1. Sb-doped InGaZnO4 (R3m, 11.1% of In sites substituted, 1.4×10²¹ cm⁻³), Ga and Zn on separate crystal planes, periodically arranged neutral dopants, cell fixed to the undoped r2SCAN one, spin-orbit interaction omitted: TASK on r²SCAN geometries (remark: not checked against measurements) mean energy of the Sb p level in the conduction band (above the valence band edge) 5.98 eV, bottom of the Sb p level in the conduction band (above the valence band edge) 5.72 eV, top of the Sb p level in the conduction band (above the valence band edge) 6.26 eV, filling of the Sb p level in the conduction band 0.0 %, share on Sb of the Sb p level in the conduction band 39 %
2. ZnO:Sb (P6₃mc) with [Sb] = 8.8×10²⁰ cm⁻³ (2.08% of Zn sites), regular array of uncharged dopant atoms, r2SCAN-optimized cell of the undoped host, site point group 3m, spin-orbit effects omitted: HSE06 on r²SCAN geometries (remark: not checked against measurements; another form is close in energy, and other methods may prefer it) mean energy of the Sb p level in the conduction band (above the valence band edge) 4.56 eV, bottom of the Sb p level in the conduction band (above the valence band edge) 4.48 eV, top of the Sb p level in the conduction band (above the valence band edge) 4.64 eV, filling of the Sb p level in the conduction band 0.0 %, share on Sb of the Sb p level in the conduction band 34 %